Pd6Si2Ge in P-6
functional: SCAN
remark: doubtful: it includes the strain energy of another functional's geometry
ΔH_mix relative to Pd2Si (P31m) and Pd2Ge (P31m): -19.75 meV/atom